formula	symmetry	functional	result
Y2RuIrZn	Imm2	DFT-r2SCAN	field gradient Vzz (Zn) 9.87 ×10²¹ V/m²; field gradient's asymmetry (Zn) 0.47; quadrupole coupling size (Zn) 29.1 MHz; highest NQR line (Zn) 8.39 MHz
Sr8Rh2N	C2/m	r²SCAN+rVV10	field gradient Vzz (N) 0.92 ×10²¹ V/m²; field gradient's asymmetry (N) 0.99; quadrupole coupling size (N) 0.455 MHz; highest NQR line (N) 0.455 MHz